With r2SCAN+rVV10, we obtain for C<sub>8</sub>H<sub>14</sub>AgNO<sub>5</sub>S (P-1) an energy of formation of -0.45 eV per atom. Calculations on Y<sub>2</sub>Ir<sub>4</sub>ZnGe<sub>3</sub> (P-4m2) with r²SCAN yield an energy of formation of -0.80 eV per atom. Calculations on BaGeSiS<sub>4</sub> (P2<sub>1</sub>/m) with r2SCAN+rVV10 yield an energy of formation of -1.19 eV per atom. Calculations on C2H6MgO6 (P21/c) with r2SCAN+rVV10 yield an energy of formation of -1.32 eV per atom. Calculations on TaMo<sub>2</sub> (P4/mmm) with r²SCAN yield an energy of formation of -0.16 eV per atom. Calculations on TiIr2Al3 (Pmc21) with r²SCAN yield an energy of formation of -0.86 eV per atom. Calculations on Rb<sub>2</sub>LaGdO<sub>4</sub> (P-3m1) with r²SCAN yield an energy of formation of -2.83 eV per atom. Calculations on LaMgSn<sub>2</sub> (I-42m) with r²SCAN yield an energy of formation of -0.63 eV per atom. Calculations on La2YRhAl3Si2 (Amm2) with r²SCAN yield an energy of formation of -0.81 eV per atom. With r²SCAN, we obtain for YCoIrSi2 (I-4m2) an energy of formation of -0.97 eV per atom. Calculations on Sc<sub>4</sub>PI<sub>5</sub> (C2/m) with r2SCAN+rVV10 yield an energy of formation of -1.39 eV per atom. With r²SCAN, we obtain for Cu<sub>8</sub>Au<sub>3</sub> (C2/m) an energy of formation of -0.04 eV per atom.